Simulation summary

| compound | symmetry | method | computed energy gap [eV] |
|---|---|---|---|
| NSbSe | P2_1/c | r2SCAN+rVV10 | 1.41 |
| K8O6Pu | R-3 | HSE06 hybrid DFT | 0.00 |
| CsBiCr2O8 | P-3 | r2SCAN meta-GGA | 2.39 |
| C42H24N4 | P-1 | HSE06 hybrid DFT | 0.85 |
| O8RbRu2Sr | C2/m | HSE06 hybrid DFT | 0.00 |
| GeMoO6V | Pc | HSE06 hybrid DFT | 1.13 |
| Mg3Pt2RhY3 | P-62m | r2SCAN meta-GGA | 0.00 |
| K5O2PtTe | P4/mmm | HSE06 hybrid DFT | 1.67 |
| BaFe2Si2O7 | P21/c | HSE06 hybrid DFT | 3.33 |
| AtAuK2 | P2_1/m | HSE06 hybrid DFT | 1.47 |
| Ag3NbTe4 | P-43m | HSE06 hybrid DFT | 1.64 |
| Cl4MgRbTl | P2_1/m | r2SCAN+rVV10 | 4.27 |
| Pd5SZn | P4/mmm | HSE06 hybrid DFT | 0.00 |
| C10H16Cl6 | C2/c | r2SCAN+rVV10 | 5.71 |
| C4H6N6O3 | C2/c | HSE06 hybrid DFT | 3.45 |
| CrFeHf | Imma | r2SCAN meta-GGA | 0.00 |